DFT results

GaNiV (10-10) surface (P63/mmc), 10.7 Å film; r2SCAN meta-GGA; theoretical bandgap: 0.00 eV
CuRhTi (I4mm); BLYP; theoretical bandgap: 0.00 eV
LiTl (Pm-3m); HISS; theoretical bandgap: 0.00 eV
Nb2TiZn6 (10-10) surface (P6/mmm), 18.9 Å film; GGA-PBEsol; theoretical bandgap: 0.00 eV